Computed values

| formula | case | functional | remark | result |
|---|---|---|---|---|
| Cu(100), with half a layer of Cl in fourfold hollows (c(2×2)) | (dimethylamino)trimethylsilane adsorbed, A = 1.01 nm² per cell | r2SCAN+rVV10 | - | change in the cell's dipole moment on adsorption (positive if its positive end points outward) 0.30 e Å; ΔΦ_ads -0.53 eV; ZPVE contribution to the adsorption energy 0.01 eV; entropy change on adsorption (harmonic approximation, 250 °C, 1 bar) -168 J/(mol K) |
| reaction Al(CH2CHCH2)(N(CH3)2)* → Al(N(CH3)2)* + CH2CHCH2* on Al/Ir-terminated IrAl(110) | - | rev-vdW-DF2 | this method puts whole depositions too far uphill | ΔE_rxn (species adsorbed separately) -0.38 eV |
| the gas-phase dissociation W(CO)5(NCMe)⁺ → W(CO)4(NCMe)⁺ + CO | NCMe: acetonitrile | ωB97M-V//ωB97X-D3(BJ) | not checked against measurements; far from the other functionals | energy of dissociation at 0 K 1.60 eV |
| gas-phase dissociation InMe(OMe) → InMe + OCH3 | - | CCSD(T)//ωB97X-D3(BJ) | not checked against measurements | bond dissociation energy (BDE) at 0 K 1.86 eV |